antifluorite Cu<sub>2</sub>Te by r2SCAN+rVV10 → cell volume per atom 18.8 A^3/atom
GaGe<sub>2</sub>SbTe<sub>6</sub> (P-31c) by r2SCAN+rVV10 → shear modulus μ 15 GPa, Young's modulus E 38 GPa
SrHfV<sub>2</sub>O<sub>8</sub> (C2/c) by r2SCAN+U → a-axis lattice thermal conductivity κ<sub>lat</sub> at 300 K (r2SCAN+U, phonon BTE) 1.17 W/m-K, b-axis lattice thermal conductivity κ<sub>l</sub> at T = 300 K from Boltzmann transport theory at the r²SCAN+U level 1.54 W/m-K, κ<sub>L</sub> along c at 300 K (r2SCAN+U, phonon BTE) 1.00 W/m-K, maximum directional κ<sub>L</sub> at 300 K from the r2SCAN+U phonon Boltzmann transport equation 1.54 W/m-K, Λ<sub>50</sub> (r2SCAN+U phonon BTE, 300 K) 4.6 nm, κ<sub>l</sub>,avg (300 K, isotopically pure, BTE, r²SCAN+U) 1.24 W/m-K
ZnBe3Se4 (Pmn21), carriers: holes by a thermal average over PBEsol's bands (fitted to HSE06's, with spin-orbit coupling) → valence-band conductivity effective mass based on HSE06 bands 0.617 m_e
zinc-blende BP (F-43m) by HSE06, of the electrons alone, at long wavelengths → Δn 0.000, RI 2.889 [expt.: refractive index = 3 (at 632.8 nm, 298 K, Brewster angle)]
BaBiF (P4/nmm) by r2SCAN+rVV10 → photon-energy span of the optically clear window above the lowest-lying plasmon mode 0.00 eV, width of the energy window where the principal components of Re ε differ in sign 2.86 eV, CIELAB chroma C*<sub>ab</sub> 10, lightness in CIE L*a*b* colour space 82, color coordinate a* 5, colour coordinate b* 8
Ru<sub>2</sub>AlP (P2<sub>1</sub>) by r²SCAN → cell volume per atom 13.4 A^3/atom
SrPb<sub>4</sub>Te<sub>5</sub> (I4/mmm) by r2SCAN+rVV10 → ΔE<sub>f</sub> -0.79 eV per atom